Computed values

r²SCAN+rVV10//rev-vdW-DF2 run on an adlayer of SiH3 on Si-terminated tetragonal WSi2(112), 1.24 nm² cell (remark: not checked against measurements) finished: mean formation energy per adsorbate (2.4 per nm², against SiH4(g) and H2(g)) = -0.85 eV, mean formation energy per adsorbate (3.2 per nm², against SiH4(g) and H2(g)) = -0.83 eV, mean formation energy per adsorbate (4.0 per nm², against SiH4(g) and H2(g)) = -0.77 eV, mean formation energy per adsorbate (4.8 per nm², against SiH4(g) and H2(g)) = -0.79 eV, mean formation energy per adsorbate (5.6 per nm², against SiH4(g) and H2(g)) = -0.66 eV, mean formation energy per adsorbate (6.4 per nm², against SiH4(g) and H2(g)) = -0.59 eV
rev-vdW-DF2 run on C5H5 adsorbate layer on RhAl(110) terminated by both Al and Rh, in-plane cell area 1.77 nm² (remark: not checked against measurements) finished: mean formation energy per adsorbate (0.6 per nm², against CH4(g) and H2(g)) = 4.90 eV, mean formation energy per adsorbate (1.1 per nm², against CH4(g) and H2(g)) = 4.90 eV, mean formation energy per adsorbate (1.7 per nm², against CH4(g) and H2(g)) = 4.94 eV, mean formation energy per adsorbate (2.3 per nm², against CH4(g) and H2(g)) = 4.96 eV, mean formation energy per adsorbate (2.8 per nm², against CH4(g) and H2(g)) = 5.08 eV, mean formation energy per adsorbate (3.4 per nm², against CH4(g) and H2(g)) = 5.20 eV
RPBE//rev-vdW-DF2 run on CHC(ads) layer on MoSi₂(110) (tetragonal phase, Mo/Si-term.), in-plane cell area 1.25 nm² (remark: not checked against measurements; the surface itself rearranges; at best metastable in rev-vdW-DF2) finished: mean formation energy per adsorbate (9.6 per nm², against CH4(g) and H2(g)) = 4.55 eV
optB88-vdW//rev-vdW-DF2 run on layer of adsorbed CH₃CH(CH₃)O on aluminum-terminated Al₃Ti (110), in-plane cell area 1.4 nm² (remark: not checked against measurements) finished: mean formation energy per adsorbate (0.7 per nm², against CH4(g), H2O(g) and H2(g)) = 0.43 eV, mean formation energy per adsorbate (1.4 per nm², against CH4(g), H2O(g) and H2(g)) = 0.41 eV, mean formation energy per adsorbate (2.9 per nm², against CH4(g), H2O(g) and H2(g)) = 0.41 eV, mean formation energy per adsorbate (3.6 per nm², against CH4(g), H2O(g) and H2(g)) = 0.39 eV, mean formation energy per adsorbate (4.3 per nm², against CH4(g), H2O(g) and H2(g)) = 0.45 eV, mean formation energy per adsorbate (5.0 per nm², against CH4(g), H2O(g) and H2(g)) = 0.66 eV
rev-vdW-DF2 run on Cl adlayer on the Ru(0001) surface, in-plane cell area 1.02 nm² (remark: a forced packing, past saturation) finished: mean formation energy per adsorbate (12.8 per nm², against Cl2(g)) = -1.50 eV
r²SCAN+rVV10//rev-vdW-DF2 run on N adlayer on the Mo(111) surface, in-plane cell area 1.2 nm² (remark: the surface itself rearranges) finished: mean formation energy per adsorbate (20.8 per nm², against N2(g)) = -0.78 eV
r²SCAN+rVV10//rev-vdW-DF2 run on C adlayer on the Si-terminated C54 TiSi₂(111) surface, in-plane cell area 1.36 nm² (remark: not checked against measurements) finished: mean formation energy per adsorbate (0.7 per nm², against CH4(g) and H2(g)) = 1.87 eV, mean formation energy per adsorbate (4.4 per nm², against CH4(g) and H2(g)) = 1.74 eV
optB88-vdW//rev-vdW-DF2 run on an adlayer of EtCp on Si-terminated NiSi2(111), 1.15 nm² cell (remark: not checked against measurements) finished: mean formation energy per adsorbate (0.9 per nm², against CH4(g) and H2(g)) = 6.12 eV, mean formation energy per adsorbate (1.7 per nm², against CH4(g) and H2(g)) = 6.10 eV, mean formation energy per adsorbate (2.6 per nm², against CH4(g) and H2(g)) = 6.04 eV, mean formation energy per adsorbate (3.5 per nm², against CH4(g) and H2(g)) = 6.19 eV, mean formation energy per adsorbate (4.3 per nm², against CH4(g) and H2(g)) = 6.43 eV, mean formation energy per adsorbate (5.2 per nm², against CH4(g) and H2(g)) = 6.84 eV
rev-vdW-DF2 run on adlayer of NH₂ on Al-terminated γ-TiAl(110), in-plane cell area 1.37 nm² (remark: not checked against measurements) finished: mean formation energy per adsorbate (0.7 per nm², against NH3(g) and H2(g)) = -1.01 eV, mean formation energy per adsorbate (2.9 per nm², against NH3(g) and H2(g)) = -0.91 eV, mean formation energy per adsorbate (4.4 per nm², against NH3(g) and H2(g)) = -0.86 eV, mean formation energy per adsorbate (10.2 per nm², against NH3(g) and H2(g)) = -0.70 eV
r²SCAN+rVV10//rev-vdW-DF2 run on C overlayer of adatoms on Si-terminated Mo₅Si₃(110), in-plane cell area 1.01 nm² (remark: not checked against measurements; lies above a mixture of thinner and denser layers in rev-vdW-DF2) finished: mean formation energy per adsorbate (4.0 per nm², against CH4(g) and H2(g)) = 2.50 eV
rev-vdW-DF2 run on an adlayer of atomic F on N/Ti-terminated TiN(100), 1.07 nm² cell (remark: not checked against measurements) finished: mean formation energy per adsorbate (0.9 per nm², against F2(g)) = -4.34 eV, mean formation energy per adsorbate (3.7 per nm², against F2(g)) = -4.26 eV, mean formation energy per adsorbate (5.6 per nm², against F2(g)) = -4.19 eV, mean formation energy per adsorbate (7.5 per nm², against F2(g)) = -4.10 eV, mean formation energy per adsorbate (9.3 per nm², against F2(g)) = -4.04 eV, mean formation energy per adsorbate (11.2 per nm², against F2(g)) = -4.00 eV
rev-vdW-DF2 run on atomic Br adlayer on the Sc/Si-terminated ScSi(010) surface (c < a < b), in-plane cell area 1.16 nm² (remark: not checked against measurements; the surface itself rearranges; at best metastable in rev-vdW-DF2; the program warned about an electronic state) finished: mean formation energy per adsorbate (10.3 per nm², against Br2(g)) = -1.95 eV
optB88-vdW//rev-vdW-DF2 run on an adlayer of atomic C on Rh(111), 1.01 nm² cell (remark: the surface itself rearranges) finished: mean formation energy per adsorbate (12.9 per nm², against CH4(g) and H2(g)) = 2.67 eV
r²SCAN+rVV10//rev-vdW-DF2 run on an adlayer of EtCp on Ni/Si-terminated NiSi(010) (axes b < a < c), 1.73 nm² cell (remark: not checked against measurements) finished: mean formation energy per adsorbate (0.6 per nm², against CH4(g) and H2(g)) = 5.76 eV, mean formation energy per adsorbate (1.2 per nm², against CH4(g) and H2(g)) = 5.94 eV, mean formation energy per adsorbate (1.7 per nm², against CH4(g) and H2(g)) = 6.04 eV, mean formation energy per adsorbate (2.3 per nm², against CH4(g) and H2(g)) = 6.20 eV, mean formation energy per adsorbate (2.9 per nm², against CH4(g) and H2(g)) = 6.47 eV, mean formation energy per adsorbate (3.5 per nm², against CH4(g) and H2(g)) = 6.64 eV
rev-vdW-DF2 run on Br adlayer on the W(110) surface, in-plane cell area 1.14 nm² finished: mean formation energy per adsorbate (0.9 per nm², against Br2(g)) = -2.66 eV, mean formation energy per adsorbate (2.6 per nm², against Br2(g)) = -2.68 eV, mean formation energy per adsorbate (3.5 per nm², against Br2(g)) = -2.70 eV, mean formation energy per adsorbate (5.3 per nm², against Br2(g)) = -2.62 eV, mean formation energy per adsorbate (7.0 per nm², against Br2(g)) = -2.47 eV, mean formation energy per adsorbate (7.9 per nm², against Br2(g)) = -2.34 eV
rev-vdW-DF2 run on adlayer of MoCp on Si-terminated Mo3Si(110), in-plane cell area 1.35 nm² (remark: not checked against measurements; a forced packing, past saturation) finished: mean formation energy per adsorbate (5.2 per nm², against Mo(s), CH4(g) and H2(g)) = 5.71 eV
rev-vdW-DF2 run on an adlayer of atomic Si on Si-terminated HfSi(210) (axes b < c < a), 1.07 nm² cell (remark: not checked against measurements) finished: mean formation energy per adsorbate (0.9 per nm², against SiH4(g) and H2(g)) = -0.09 eV, mean formation energy per adsorbate (15.0 per nm², against SiH4(g) and H2(g)) = -0.31 eV, mean formation energy per adsorbate (16.8 per nm², against SiH4(g) and H2(g)) = -0.18 eV, mean formation energy per adsorbate (18.7 per nm², against SiH4(g) and H2(g)) = -0.06 eV
r²SCAN+rVV10//rev-vdW-DF2 run on adsorbed C₂H₅ on the Al/Sc-terminated (111) surface of Al₃Sc, in-plane cell area 1.16 nm² (remark: not checked against measurements; at best metastable in rev-vdW-DF2; a forced packing, past saturation) finished: mean formation energy per adsorbate (12.1 per nm², against CH4(g) and H2(g)) = 3.00 eV
optB88-vdW//rev-vdW-DF2 run on layer of adsorbed SiF on silicon-terminated NbSi₂ (10-12), in-plane cell area 1.53 nm² (remark: not checked against measurements; the surface itself rearranges; at best metastable in rev-vdW-DF2) finished: mean formation energy per adsorbate (11.7 per nm², against HF(g), SiH4(g) and H2(g)) = -1.24 eV, mean formation energy per adsorbate (13.0 per nm², against HF(g), SiH4(g) and H2(g)) = -1.13 eV
r²SCAN+rVV10//rev-vdW-DF2 run on adlayer of Cp on Mo/N-terminated β-Mo2N(001), in-plane cell area 1.08 nm² (remark: not checked against measurements; a forced packing, past saturation; the program warned about an electronic state) finished: mean formation energy per adsorbate (5.6 per nm², against CH4(g) and H2(g)) = 6.03 eV
r²SCAN+rVV10//rev-vdW-DF2 run on adlayer of IrCp on Ir(211), in-plane cell area 1.82 nm² (remark: not checked against measurements) finished: mean formation energy per adsorbate (0.5 per nm², against Ir(s), CH4(g) and H2(g)) = 4.14 eV, mean formation energy per adsorbate (1.1 per nm², against Ir(s), CH4(g) and H2(g)) = 4.18 eV, mean formation energy per adsorbate (1.6 per nm², against Ir(s), CH4(g) and H2(g)) = 4.27 eV, mean formation energy per adsorbate (2.2 per nm², against Ir(s), CH4(g) and H2(g)) = 4.31 eV, mean formation energy per adsorbate (2.7 per nm², against Ir(s), CH4(g) and H2(g)) = 4.51 eV, mean formation energy per adsorbate (3.3 per nm², against Ir(s), CH4(g) and H2(g)) = 4.72 eV
r²SCAN+rVV10//rev-vdW-DF2 run on NH adsorbed on Cu(111), in-plane cell area 0.9 nm² (remark: at best metastable in rev-vdW-DF2) finished: mean formation energy per adsorbate (15.5 per nm², against NH3(g) and H2(g)) = 2.21 eV
RPBE//rev-vdW-DF2 run on C/HfN(100) adlayer system with atomic C on the mixed Hf/N termination, in-plane cell area 1.03 nm² (remark: not checked against measurements; the surface itself rearranges; the program warned about an electronic state) finished: mean formation energy per adsorbate (7.8 per nm², against CH4(g) and H2(g)) = 3.14 eV, mean formation energy per adsorbate (9.7 per nm², against CH4(g) and H2(g)) = 3.34 eV
r²SCAN+rVV10//rev-vdW-DF2 run on CHC adsorbed on Co(0001), in-plane cell area 0.85 nm² (remark: not checked against measurements) finished: mean formation energy per adsorbate (1.2 per nm², against CH4(g) and H2(g)) = 2.75 eV
optB88-vdW//rev-vdW-DF2 run on layer of adsorbed acetylacetonate ligands on the Al/Ni-terminated NiAl(110) surface, 0.94 nm² cell, acac: acetylacetonate (remark: not checked against measurements; the surface itself rearranges; at best metastable in rev-vdW-DF2; may be far too high, as forms that rebuild the surface were set aside) finished: mean formation energy per adsorbate (5.3 per nm², against CH4(g), H2O(g) and H2(g)) = 4.88 eV
RPBE//rev-vdW-DF2 run on an adlayer of CHC on Ni(111), 0.85 nm² cell (remark: not checked against measurements) finished: mean formation energy per adsorbate (1.2 per nm², against CH4(g) and H2(g)) = 3.31 eV, mean formation energy per adsorbate (2.4 per nm², against CH4(g) and H2(g)) = 3.32 eV, mean formation energy per adsorbate (3.5 per nm², against CH4(g) and H2(g)) = 3.38 eV, mean formation energy per adsorbate (4.7 per nm², against CH4(g) and H2(g)) = 3.43 eV, mean formation energy per adsorbate (5.9 per nm², against CH4(g) and H2(g)) = 3.69 eV, mean formation energy per adsorbate (7.1 per nm², against CH4(g) and H2(g)) = 3.85 eV
rev-vdW-DF2 run on layer of adsorbed OH on aluminum-terminated Al₃Ta (110), in-plane cell area 1.4 nm² (remark: not checked against measurements; the surface itself rearranges; at best metastable in rev-vdW-DF2; lies above a mixture of thinner and denser layers in rev-vdW-DF2; may be far too high, as forms that rebuild the surface were set aside) finished: mean formation energy per adsorbate (17.2 per nm², against H2O(g) and H2(g)) = -1.22 eV
RPBE//rev-vdW-DF2 run on adsorbed CHC on the Co/Si-terminated (110) surface of CoSi₂, in-plane cell area 1.21 nm² (remark: not checked against measurements) finished: mean formation energy per adsorbate (0.8 per nm², against CH4(g) and H2(g)) = 3.74 eV, mean formation energy per adsorbate (3.3 per nm², against CH4(g) and H2(g)) = 3.83 eV, mean formation energy per adsorbate (4.9 per nm², against CH4(g) and H2(g)) = 3.94 eV, mean formation energy per adsorbate (6.6 per nm², against CH4(g) and H2(g)) = 4.08 eV
RPBE//rev-vdW-DF2 run on adlayer of atomic Si on Si-terminated PtSi(011) (axes b < a < c), in-plane cell area 1.58 nm² (remark: not checked against measurements; lies above a mixture of thinner and denser layers in rev-vdW-DF2) finished: mean formation energy per adsorbate (2.5 per nm², against SiH4(g) and H2(g)) = 0.14 eV, mean formation energy per adsorbate (5.1 per nm², against SiH4(g) and H2(g)) = 0.16 eV
optB88-vdW//rev-vdW-DF2 run on adlayer of acac on Ru/Si-terminated CsCl-type RuSi(110), 1.7 nm² cell, acac: acetylacetonate (remark: not checked against measurements; the surface itself rearranges; a forced packing, past saturation) finished: mean formation energy per adsorbate (4.7 per nm², against CH4(g), H2O(g) and H2(g)) = 5.24 eV
rev-vdW-DF2 run on C/Ti₅Si₃(0001) adlayer system with atomic C on the mixed Si/Ti termination, in-plane cell area 1.44 nm² (remark: not checked against measurements) finished: mean formation energy per adsorbate (2.1 per nm², against CH4(g) and H2(g)) = -1.43 eV
r²SCAN+rVV10//rev-vdW-DF2 run on MeCp-covered Pt(111), in-plane cell area 1.29 nm² (remark: not checked against measurements) finished: mean formation energy per adsorbate (0.8 per nm², against CH4(g) and H2(g)) = 4.73 eV, mean formation energy per adsorbate (1.6 per nm², against CH4(g) and H2(g)) = 4.90 eV, mean formation energy per adsorbate (2.3 per nm², against CH4(g) and H2(g)) = 5.01 eV, mean formation energy per adsorbate (3.1 per nm², against CH4(g) and H2(g)) = 5.42 eV